{"formula": "Al4As2PSb", "sg": "Pm", "case": "neutral Al-on-As antisite (site 1 of 2), 32-atom cell, from the pure elements", "xc": "DFT-PBE", "E_form [eV]": 3.28}
{"formula": "CoRu3Y2", "sg": "R-3m, #166", "case": "neutral point defect V_Ru, 24-atom cell, chemical potentials of the pure elements", "xc": "DFT-PBEsol", "E_form [eV]": 1.76}
{"formula": "GaAl2As3", "sg": "P3m1", "case": "neutral Ga interstitial, 24-atom cell, from the pure elements", "xc": "MACE-MPA-0 (machine-learned potential)", "E_form [eV]": 2.13}
{"formula": "Hf3ZrO8", "sg": "Pmm2", "case": "neutral Zr-on-Hf antisite (site 1 of 2), 24-atom cell, from the pure elements", "xc": "SevenNet-0 (machine-learned potential)", "E_form [eV]": 0.59}
{"formula": "L10 FeNi", "case": "neutral point defect V_Fe, 32-atom supercell, Fe-rich conditions", "xc": "DFT-r2SCAN", "E_form [eV]": 2.03}
{"formula": "calcite-type InBO3", "case": "neutral point defect V_B, 40-atom cell, chemical potentials of the pure elements", "xc": "DFT (LDA)", "remark": "doubtful: it includes the strain energy of another functional's geometry", "E_form [eV]": 11.31}
{"formula": "Al2PAs", "sg": "Pmn21, #31", "case": "neutral point defect H_i, 32-atom cell, chemical potentials of the pure elements", "xc": "PET-OMat-S (machine-learned potential)", "E_form [eV]": 1.43}
{"formula": "Ga3Ge2", "sg": "R-3m", "case": "neutral Ge-on-Ga antisite (next to 9 Ga and 3 Ge), 35-atom cell, Ga-rich", "xc": "DFT-PBE", "E_form [eV]": -0.03}
{"formula": "Zr2CS MAX phase", "case": "neutral point defect V_S, 32-atom cell, chemical potentials of the pure elements", "xc": "DFT-r2SCAN", "E_form [eV]": 4.52}
{"formula": "NbS2", "sg": "P63/mmc", "case": "neutral Nb vacancy, 24-atom cell, S-rich", "xc": "PBE+D3(BJ)", "E_form [eV]": 2.27}
{"formula": "TiHfTe4", "case": "neutral point defect V_Te (next to 2 Hf and 1 Ti) in a sheet, 36-atom cell, chemical potentials of the pure elements", "xc": "SevenNet-0 (machine-learned potential)", "E_form [eV]": 1.58}
{"formula": "Zn2CdMgO4", "sg": "P3m1, #156", "case": "neutral point defect V_O (next to 1 Cd and 3 Zn), 32-atom cell, chemical potentials of the pure elements", "xc": "revPBE", "remark": "doubtful: it includes the strain energy of another functional's geometry", "E_form [eV]": 3.26}
{"formula": "TiZr2HfO8", "sg": "I-42m, #121", "case": "neutral point defect V_O (4-fold site), 24-atom cell, chemical potentials of the pure elements", "xc": "MACE-MPA-0 (machine-learned potential)", "E_form [eV]": 5.28}
{"formula": "Co4NbTi", "sg": "F-43m, #216", "case": "neutral point defect Co_Nb, 24-atom cell, chemical potentials of the pure elements", "xc": "DFT-PBEsol", "E_form [eV]": 1.01}
{"formula": "In2CO", "sg": "R3m, #160", "case": "neutral point defect O_i, 28-atom cell, chemical potentials of the pure elements", "xc": "MACE-MPA-0 (machine-learned potential)", "E_form [eV]": -2.35}
{"formula": "SnSSe", "sg": "P63mc, #186", "case": "neutral point defect S_i, +1.6% biaxial strain in the (0001) plane of the ordered structure, 24-atom supercell, referenced to the pure elements", "xc": "PBE+D3(BJ)", "E_form [eV]": 0.94}